crystal; space group; system; functional; average outward movement of the atoms coordinating the defect site [Å]; greatest distance moved by any host atom [Å]
CuIn5O8; F-43m; neutral In vacancy (6-fold site), 28-atom cell; DFT-PBE; 0.233; 0.687
In2GaAlSb4; P1; neutral Sb vacancy (next to 1 Al, 2 Ga and 1 In), 32-atom cell; DFT-r2SCAN; -0.270; 1.216
CsBrF4; Immm; neutral F vacancy (site 1 of 3), 24-atom cell; DFT-PBEsol; -0.135; 0.175
tetragonal HfZr₃O₈; P4̄2m; neutral Zr vacancy (V_Zr) (site 1 of 2), calculated in a cell of 24 atoms; DFT-PBE; 0.105; 0.199
orthorhombic Pb₂HfTiO₆; Pmm2; neutral O vacancy (V_O) (next to 1 Hf and 1 Ti), calculated in a cell of 40 atoms; DFT-PBEsol; 0.117; 0.209
monoclinic LaYNb₂O₈; C2; neutral O vacancy (V_O) (site 3 of 4), calculated in a cell of 24 atoms; DFT-PBE; -0.081; 0.188
orthorhombic IrCo₂; Immm; neutral Ir vacancy (V_Ir), +4.5% biaxial strain in the (010) plane, 24-atom supercell; DFT-PBE; -0.023; 0.101
trigonal SnSi₄C₅; P3m1; neutral Si vacancy (V_Si) (site 1 of 4), calculated in a cell of 30 atoms; DFT-PBEsol; 0.328; 0.381